r2SCAN+U with the gap of HSE06, with independent particles gives Ca2VO3 in P-3m1 a film's extinction coefficient k at 193 nm of 0.33 and a film's refractive index n at 193 nm of 2.38.
HSE06 predicts that ordered AlSb0.5P0.5 in I-42d has a highest vibration at Γ, without the longitudinal shift, in HSE06 of 422 cm⁻¹, a scattering efficiency of the strongest Raman line between 150 and 450 cm⁻¹ in HSE06 of 2356.0 10⁻⁹ per cm and steradian, a scattering efficiency of all the Raman lines between 150 and 450 cm⁻¹, longitudinal ones aside, in HSE06 of 3627.6 10⁻⁹ per cm and steradian, a share of the strongest Raman line between 150 and 450 cm⁻¹ in the spectrum's area, in HSE06 of 59 % and a strongest Raman line between 150 and 450 cm⁻¹ in HSE06 of 324 cm⁻¹.
strained cells' levels (r2SCAN, without spin-orbit coupling) predicts that BaSnGe3O9 in P-6c2 has an electrons' deformation potential of 4.6 eV.
r2SCAN+U predicts that MnTi2O2(PO4)2 in P21/c (remark: without scattering by spins) has a lattice thermal conductivity along a at 300 K by the Boltzmann equation in r2SCAN+U of 4.32 W/(m K), a lattice thermal conductivity along b at 300 K by the Boltzmann equation in r2SCAN+U of 3.59 W/(m K), a lattice thermal conductivity along c at 300 K by the Boltzmann equation in r2SCAN+U of 3.82 W/(m K), a lattice thermal conductivity in its best direction at 300 K by the Boltzmann equation in r2SCAN+U of 4.74 W/(m K) and a mean lattice thermal conductivity with one isotope of each element at 300 K by the Boltzmann equation in r2SCAN+U of 4.04 W/(m K).
r2SCAN+DMFT at 600 K with a fixed double counting predicts that Mn5Sn7 in I4mm has an electrons' thermal conductivity at 600 K by DMFT of 8.14 W/(m K).
HSE06+D3 predicts that Ag2CdSiTe4 in I-42m has a net moment of 0.00 μB/atom.
r2SCAN gives CdBeS2 in I-42d (remark: without LO-TO splitting) a top optical phonon of 527 cm-1.
an optimally tuned hybrid (PBE-based) predicts that stannite CuZn2GaSe4 in I-42m has a tuned share of exact exchange at short range of 32.9 % and a spread of the Wannier function that it's tuned on of 2.36 Å².
an independent-particle absorption spectrum (r2SCAN, shifted to HSE06's gap) gives dibarium trisilicate in P21/c (gap: HSE06, wavelength: 589, thickness: 500) a calculated height of the onset of absorption above the band gap of 0.64 eV, a refractive index at 589 nm of 1.63 and a birefringence at 589 nm of 0.022. When Ba2Si3O8 (P21/c) is measured, the refractive index is 1.62 (at 589 nm, least principal value).
r2SCAN gives KTlO2 in P63/mmc a bulk modulus of 85 GPa.
r2SCAN+rVV10 gives TlCuTiS3 in Cmc21 a volume of 20.0 Å³/atom.
r2SCAN+rVV10 gives Ba6Rh2Ag in C2/m a calculated band gap of 0.00 eV.